{"formula": "LuAlO3 (LuAP)", "sg": "Pnma", "case": "(001) face", "xc": "DFT (r2SCAN)", "surface energy [J/m2]": 1.88}
{"formula": "CoLa2", "sg": "I4/mcm", "case": "no spin", "xc": "DFT (r2SCAN)", "formation energy [eV/atom]": 0.13}
{"formula": "SnSr2", "sg": "Fm-3m", "xc": "DFT (r2SCAN)", "net magnetic moment [μB/atom]": 0.00}
{"formula": "Mo2O5 (molybdenum(V) oxide)", "sg": "Pmmn", "xc": "r²SCAN+U", "net magnetic moment [μB/atom]": 0.00}
{"formula": "Al3Mo4O20U", "sg": "P-1", "xc": "r²SCAN+U", "remark": "the magnetic order is undecided", "largest atomic moment [μB]": 0.73, "magnetisation [T]": 0.00, "lead of parallel spins over the best other order [meV per magnetic atom]": -1}
{"formula": "C2GaHf4", "sg": "Cmcm", "case": "copper dissolved at low concentration", "xc": "DFT (r2SCAN)", "heat of solution of Cu [eV]": 0.05, "heat of solution of Cu at saturation [eV]": 0.16, "change of volume by one atom of Cu [Å³]": -2.1, "excess of the heat at saturation over that from the element [eV]": 0.12}
{"formula": "NiB (nickel monoboride)", "sg": "P4_2/nmc", "case": "(001) face, no spin", "xc": "DFT (r2SCAN)", "surface energy [J/m2]": 2.02}
{"formula": "GeO16Sr15(02-21) surface", "sg": "R3m", "xc": "DFT (r2SCAN)", "surface energy [J/m2]": 0.58}
{"formula": "Au4CuHg3Pt4", "sg": "P3m1", "xc": "DFT (r2SCAN)", "shear modulus [GPa]": 22, "Young's modulus [GPa]": 63}
{"formula": "KN5Ta2W2", "sg": "P-6m2", "xc": "DFT (PBEsol)", "volume [Å³/atom]": 11.1}
{"formula": "chalcopyrite As2BeGe", "case": "Ga_Ge", "xc": "a hydrogen-like model (on r²SCAN's band mass)", "remark": "a hydrogen-like estimate", "Ga's acceptor level above the valence-band top [eV]": 0.04, "defect's deepest level, from the nearer band edge [eV]": 0.04}
{"formula": "C2NbTa", "sg": "R-3m", "xc": "r²SCAN+rVV10", "net magnetic moment [μB/atom]": 0.00}
{"formula": "InNb3O6", "sg": "P-62m", "case": "(0001) surface", "xc": "DFT (r2SCAN)", "remark": "may be polar", "surface energy [J/m2]": 0.19}
{"formula": "Ca3Cs4I10", "sg": "I4/mmm", "xc": "r²SCAN+U ΔSCF, scaled to measurement", "estimated energy of Ce³⁺'s lowest 4f-5d absorption [eV]": 3.07}
{"formula": "CdLiRhSn(01-12) surface", "sg": "R-3m", "xc": "DFT (r2SCAN)", "adsorption energy of whole H2 in r2SCAN [eV]": -0.08}
{"formula": "Sr2IrO4 (distrontium iridium tetroxide)", "sg": "P-62m", "xc": "DFT (r2SCAN)", "formation energy [eV/atom]": -2.12}
{"formula": "inverse spinel Mg2SnO4", "sg": "Imma", "xc": "hybrid DFT (HSE06)", "net magnetic moment [μB/atom]": 0.00}
{"formula": "Bi4O19Rh6", "sg": "P1", "xc": "DFT (r2SCAN)", "largest atomic moment [μB]": 0.54, "magnetisation [T]": 0.00, "size of the spin polarisation at Fermi level [%]": 0.00}
{"formula": "MoN2Ti(011) surface", "sg": "Imm2", "xc": "DFT (r2SCAN)", "surface energy [J/m2]": 2.91}
{"formula": "CdP16Zn7(010) surface", "sg": "Pc", "xc": "r²SCAN+rVV10", "semilocal electron affinity [eV]": 3.18, "semilocal ionisation energy [eV]": 4.66}
{"formula": "PrMg2Ni9", "sg": "R-3m", "xc": "DFT (r2SCAN)", "density [g/cm³]": 7.45, "energy above competing phases [meV/atom]": 4, "states at Fermi level [per eV per atom]": 0.68}
{"formula": "Be2Ni6Zr3", "sg": "Im-3m", "xc": "a learned potential, on a structure that the potential relaxed and DFT didn't", "volume by a learned potential, on a structure that it relaxed and DFT didn't [Å³ per atom]": 13.06, "formation energy by a learned potential, on a structure that it relaxed and DFT didn't [eV per atom]": -0.448, "energy above rivals by a learned potential, on a structure that it relaxed and DFT didn't [meV per atom]": 6}
{"formula": "NiO2", "sg": "Fd-3m", "xc": "r²SCAN+U", "bulk modulus [GPa]": 123}
{"formula": "Ni2Sn4Te", "sg": "R-3m", "xc": "DFT (r2SCAN)", "bulk modulus [GPa]": 32}